Simulation summary

RbC8 (Fddd), -1.2% uniaxial strain along [010] / revPBE / calculated bandgap 0.00 eV; vs experiment: unstrained RbC8 (Fddd): band gap = 0 eV (a metal, no gap)
CsCl-type LiHg (Pm-3m), +1.5% uniaxial strain along [110] / DFT-PBEsol / ρ 9.796 g cm⁻³ / nearest-neighbor distance averaged over all atoms 2.836 Å / shortest Li nearest-neighbour distance 2.836 Å / distance from Li to its farthest first-shell neighbor 2.841 Å / strain averaged over the two transverse directions -0.579 %
HfO<sub>4</sub>W (No. 31), +2.4% biaxial strain in the (001) plane, other dimensions held / DFT (r2SCAN) / density of states within about 0.4 eV of the Fermi energy 0.406 states/eV per atom
Tl2InGaSe4 (I-42m), +1.5% uniaxial strain along [001] / DFT-PBEsol / calculated bandgap 0.61 eV
Ge<sub>2</sub>N<sub>4</sub>Si (No. 9) / DFT-PBE / calculated minimum direct band gap 2.763 eV
N<sub>2</sub>OSiTi (No. 9) / DFT-PBEsol / ΔH<sub>f</sub> -1.76 eV atom⁻¹
SrReSbBi (I4/mmm) / MACE-MPA-0 (machine-learned potential) (remark: doubtful: it relaxed to a cell whose proportions differ from the given one's by over 8%) / cell volume per atom 28.1 Å^3/atom
AlO<sub>6</sub>ScY<sub>2</sub> (No. 87) / DFT-PBEsol / m<sub>e</sub>* 0.81 m_e